Crystal, Symmetry, Case, Theory, Remark, Result
4H-silicon carbide, -, "carbon–titanium defect pair (C(i)–Ti(Si)), polytype 4H, total charge Q = -2, local symmetry Cs", r2SCAN, -, bond length r(C–C) in the defect center 1.456 Å; net μ_spin 0 μ_B
α-cristobalite SiO2(101) surface with 4.9 single silanol groups per nm², -, "C atom (in a molecule with no bond to the surface; bonded to 2 C and Si) of intact adsorbed SiPh(OMe)3, adsorbed at a surface density of 0.61 × 10¹⁴ per cm²", r2SCAN+rVV10, -, bonded C–C distance 1.40 Å; length of the C–Si bond 1.85 Å; height above the topmost non-hydrogen atom of the adsorbate-free surface 3.9 Å
"bare, unpassivated (110) RuAl", -, "C atom (in C10H8Co; bonded to 2 C and Co, and to 2 Ru of the surface; one of 2 alike) of reacted CoCp2 (split into C10H8Co (on Ru) and 2 × H (on Ru)), adsorbed at a surface density of 1.00 × 10¹⁴ per cm²", r2SCAN+rVV10, other products may be lower, bonded C–C distance 1.47 Å; length of the C–Co bond 2.17 Å; d_min(C_ads–Ru_surf) 2.09 Å; C-Ru bond length to surface (max) 2.33 Å; height above the topmost non-hydrogen atom of the adsorbate-free surface 1.9 Å
monoclinic HfO2, P21/c, "C on O's site next to C on O's site, charge -2, at a 4-fold site of O and a 3-fold site of O, C1 symmetry", r2SCAN, -, bond length r(C–C) in the defect center 1.554 Å; net μ_spin 0 μ_B
α-aluminum oxide, -, "carbon–carbon defect pair (C(O)–C(Al)), C1-symmetric defect with net charge -3", RPBE at r2SCAN's lattice, -, bond length r(C–C) in the defect center 1.262 Å
C (carbon), "Fd-3m, #227", "carbon–silicon defect pair (C(i)–Si(C)), q = -2, point group Cs", r2SCAN, -, shortest C–C bond length at the defect 1.321 Å; net μ_spin 0 μ_B
beta-silicon nitride, "P6_3/m, #176", "carbon–carbon defect pair (C(Si)–C(N)), q = -1, point group Cs", RPBE at r2SCAN's lattice, further local modes may be missing, bond length r(C–C) in the defect center 1.377 Å
monoclinic zirconium dioxide, -, "carbon–carbon defect pair (C(O)–C(O)), net charge +4, oxygen site of coordination number 3, defect symmetry C1", r2SCAN, -, bond length r(C–C) in the defect center 1.338 Å; net μ_spin 0 μ_B